Simulation summary

| Crystal | Symmetry | Case | Functional | Remark | Result | measured |
|---|---|---|---|---|---|---|
| WMo4Si3 | I4/mcm | - | r²SCAN | - | lattice constant a 9.629 Å; lattice constant c 4.936 Å; density 9.462 g/cm³; mean distance to the nearest neighbour 2.510 Å; shortest distance from Si to its first shell of neighbours 2.468 Å; longest distance from Si to its first shell of neighbours 2.820 Å | - |
| As2Si2TaV | P4mm | +2.4% biaxial strain in the (110) plane | r²SCAN | - | lattice constant a 3.474 Å; lattice constant c 7.853 Å; density 7.676 g/cm³; mean distance to the nearest neighbour 2.556 Å; shortest distance from V to its first shell of neighbours 2.578 Å; longest distance from V to its first shell of neighbours 2.794 Å | - |
| TaMo3Se6Te2 | Cm | -1% uniaxial strain along [100] | r2SCAN+D3(BJ) | - | lattice constant a 26.84 Å; lattice constant b 3.402 Å; lattice constant c 5.886 Å; density 7.565 g/cm³; mean distance to the nearest neighbour 2.570 Å; shortest distance from Mo to its first shell of neighbours 2.531 Å | - |
| Mn2Ta4VW | P4/mmm | +3% biaxial strain in the (001) plane | r²SCAN | - | lattice constant a 3.205 Å; lattice constant c 12.32 Å; density 14.02 g/cm³; mean distance to the nearest neighbour 2.725 Å; shortest distance from Mn to its first shell of neighbours 2.707 Å; longest distance from Mn to its first shell of neighbours 2.716 Å | - |
| AlGa3S4Sn4 | Pm | - | rVV10 | doubtful: the cell's symmetry or starting geometry may have kept it from a lower structure | lattice constant a 6.234 Å; lattice constant b 3.555 Å; lattice constant c 14.09 Å; density 4.515 g/cm³; mean distance to the nearest neighbour 2.475 Å; β of the conventional cell 98.72 ° | - |
| HgTe | P6_3/mmc | - | GGA-PBEsol | - | lattice constant a 4.854 Å; lattice constant c 6.577 Å; density 8.122 g/cm³; mean distance to the nearest neighbour 2.802 Å; shortest distance from Hg to another atom 2.802 Å | HgTe (F-43m): density = 8.17 g/cm³ |
| Mg2Pb2SSe3 | P4mm | at 1.5 GPa | HSE | - | lattice constant a 4.109 Å; lattice constant c 11.38 Å; density 6.323 g/cm³; mean distance to the nearest neighbour 2.666 Å; shortest distance from S to its first shell of neighbours 2.520 Å; longest distance from S to its first shell of neighbours 2.520 Å | - |
| Co2Cr | Cm | at 8 GPa | GGA-PBEsol | - | lattice constant a 8.892 Å; lattice constant b 2.424 Å; lattice constant c 5.748 Å; density 9.398 g/cm³; mean distance to the nearest neighbour 2.397 Å; shortest distance from Cr to its first shell of neighbours 2.390 Å | - |
| AuGeInS2Se2 | C2 | +0.8% uniaxial strain along [100] | HSE | - | lattice constant a 7.961 Å; lattice constant b 10.85 Å; lattice constant c 5.614 Å; density 5.773 g/cm³; mean distance to the nearest neighbour 2.355 Å; shortest distance from Ge to its first shell of neighbours 2.239 Å | - |
| Cu2S4SnZn | P-42c | - | r²SCAN | - | lattice constant a 5.413 Å; lattice constant c 10.82 Å; density 4.603 g/cm³; mean distance to the nearest neighbour 2.320 Å | Cu2S4SnZn (kesterite, I-4): density = 4.6 g/cm³ (X-ray density from cell and atomic weights, approximate) |
| La3Ni4Ga2 | C2/m | -1.6% biaxial strain in the (100) plane | r²SCAN | - | lattice constant a 10.50 Å; lattice constant b 4.150 Å; lattice constant c 8.079 Å; density 7.524 g/cm³; mean distance to the nearest neighbour 2.576 Å; shortest distance from Ni to its first shell of neighbours 2.412 Å | - |
| Al4B2N2As3P | P1 | - | HSE | - | lattice constant a 5.949 Å; lattice constant b 6.041 Å; lattice constant c 6.041 Å; density 3.872 g/cm³; mean distance to the nearest neighbour 1.869 Å; shortest distance from B to its first shell of neighbours 1.539 Å | - |